Simulation summary

DFT-PBEsol run on thortveitite-type YPS, Y-site Ta, 1/6 substitution finished: net spin moment of the cell = 2 μB, largest spin moment on one atom = 0.922 μB
r²SCAN+SOC run on tetragonal dimagnesium titanate, Ti-site W, 1/4 substitution finished: net spin moment of the cell = 1.956 μB, largest spin moment on one atom = 1.212 μB, largest orbital moment on one atom, in size = 0.263 μB
DFT-PBEsol run on monoclinic indium orthovanadate [C2/m], In-site Hg (site 1 of 2), 1/4 substitution finished: net spin moment of the cell = 1 μB, largest spin moment on one atom = 0.136 μB
vdW-DF-C09 run on Na2CaGeBr6 [R3], Se substituting for Br (site 1 of 2), 1 in 18 finished: net spin moment of the cell = 1 μB, largest spin moment on one atom = 0.272 μB
hybrid DFT (HSE06) run on Ni4CaO8 [R-3m], Ni-site Au (site 1 of 2), 1/8 substitution finished: net spin moment of the cell = 5 μB, largest spin moment on one atom = 1.737 μB
DFT (r2SCAN) run on Ge4Si [I41/amd], neutral vacancy on the Si sublattice, calculated in a cell of 50 atoms (remark: doubtful) finished: net spin moment of the cell = 0.250 μB, largest spin moment on one atom = 0.019 μB
r²SCAN+D3(BJ) run on NaBTiO4 [I-4], B-site Zn, 1/5 substitution finished: net spin moment of the cell = 1 μB, largest spin moment on one atom = 0.069 μB
DFT-PBEsol run on GaBiO2S [P4mm], S-site P, 1/6 substitution finished: net spin moment of the cell = 0.999 μB, largest spin moment on one atom = 0.241 μB
DFT (r2SCAN) run on copper(I) tetracyanoborate [P-43m], Cu-site Al, 1/4 substitution finished: net spin moment of the cell = 2 μB, largest spin moment on one atom = 0.094 μB
DFT (r2SCAN) run on Mo3W2S2Se8, Mo-site Al (site 3 of 3) in a sheet, 1/6 substitution (remark: doubtful) finished: net spin moment of the cell = 1 μB
PBEsol+U run on wurtzite-derived Zn2PN3, P-site Se, 1/6 substitution finished: net spin moment of the cell = 0.999 μB, largest spin moment on one atom = 0.329 μB
v2-sregTM run on La3AgSnS7 [P63], Cl substituting for S (site 2 of 3), 1 in 14 finished: net spin moment of the cell = 1.002 μB, largest spin moment on one atom = 0.269 μB
DFT (r2SCAN) run on half-Heusler CoNbGe, neutral vacancy on the Nb sublattice, calculated in a cell of 48 atoms finished: net spin moment of the cell = 1 μB, largest spin moment on one atom = 0.447 μB
PBEsol+D3(BJ) run on In7P6As [P1], neutral vacancy on the In sublattice (site 1 of 7), calculated in a cell of 28 atoms (remark: doubtful) finished: net spin moment of the cell = 0.263 μB, largest spin moment on one atom = 0.067 μB
DFT-PBEsol run on Ag2CdGeS4 [Pmn21], Re substituting for Ge, 1 in 4 finished: net spin moment of the cell = 1.074 μB, largest spin moment on one atom = 0.472 μB
TASK run on LiNbO3-type lithium metatantalate, Li-site Al, 1/8 substitution (remark: doubtful) finished: net spin moment of the cell = 2.004 μB
DFT-PBEsol run on NaY2AgSe4 [P2/m], Co substituting for Ag, 1 in 4 finished: net spin moment of the cell = 2 μB, largest spin moment on one atom = 1.768 μB
DFT (r2SCAN) run on Nb4VO12 [P1], Nb-site Hf (site 2 of 4), 1/8 substitution (remark: doubtful: the cell isn't fully relaxed) finished: net spin moment of the cell = 1 μB, largest spin moment on one atom = 0.792 μB
r²SCANh run on RuLa2CaO6 [P21/c], Ca-site Ag, 1/4 substitution finished: net spin moment of the cell = 9 μB, largest spin moment on one atom = 1.568 μB
r²SCAN+rVV10 run on Fe2Zn25Se27 [R3m], long dopant–dopant distance finished: net spin moment of the cell = 8 μB, largest spin moment on one atom = 3.444 μB
AM05 run on RhNaSe2 [R-3m], neutral antisite Rh on the Na sublattice, calculated in a cell of 28 atoms finished: net spin moment of the cell = 1.998 μB, largest spin moment on one atom = 1.079 μB
DFT-PBEsol run on strontium titanium trioxide [R-3c], neutral vacancy on the O sublattice, calculated in a cell of 40 atoms (remark: doubtful: the moment doesn't fit the electron count, so bands are partly filled on this k-mesh) finished: net spin moment of the cell = 1.186 μB, largest spin moment on one atom = 0.153 μB
HISS run on MoNb2ZrS8 [P3m1], neutral antisite Mo on the S sublattice (site 4 of 8), calculated in a cell of 36 atoms (remark: doubtful: a label or description may not fit the structure that was computed) finished: net spin moment of the cell = 1.018 μB, largest spin moment on one atom = 2.218 μB
TASK run on baddeleyite titanium(IV) oxide, Ti-site Y, 25% Y-doped finished: net spin moment of the cell = 1 μB, largest spin moment on one atom = 0.563 μB
rMS-RPBEl run on cubic perovskite MoBaO3, Ba-site Ce, 25% Ce-doped (remark: doubtful) finished: net spin moment of the cell = 0.134 μB
r²SCAN+rVV10 run on TiHfGe2O8 [Pm], O-site F (site 7 of 8), 1/32 substitution finished: net spin moment of the cell = 1 μB, largest spin moment on one atom = 0.287 μB
DFT-PBEsol run on Ag3PSe4 [Pmn21], Ag-site Fe (site 2 of 2), 1/12 substitution finished: net spin moment of the cell = 3.074 μB, largest spin moment on one atom = 2.660 μB
MS-PBEl run on stannite copper cadmium tin sulphide [I-42m], Cu-site Te, 1/8 substitution (remark: doubtful: the moment doesn't fit the electron count, so bands are partly filled on this k-mesh) finished: net spin moment of the cell = 0.655 μB, largest spin moment on one atom = 0.134 μB
DFT-PBEsol run on Sc4YN5 [R-3m], N-site C (site 1 of 3), 1/15 substitution (remark: doubtful: the moment doesn't fit the electron count, so bands are partly filled on this k-mesh) finished: net spin moment of the cell = 0.684 μB, largest spin moment on one atom = 0.259 μB
N12 run on IrRb2CsO4 [I-4m2], neutral vacancy on the O sublattice, calculated in a cell of 32 atoms (remark: doubtful: the moment doesn't fit the electron count, so bands are partly filled on this k-mesh) finished: net spin moment of the cell = 4.705 μB, largest spin moment on one atom = 1.086 μB
DFT (r2SCAN) run on orthorhombic zinc germanium dinitride [Pna21], Zn-site Cu, 1/8 substitution finished: net spin moment of the cell = 1 μB, largest spin moment on one atom = 0.559 μB
DFT-PBEsol run on TiHf2GeO8 [P2/m], Hf-site La, 1/4 substitution finished: net spin moment of the cell = 1 μB, largest spin moment on one atom = 0.698 μB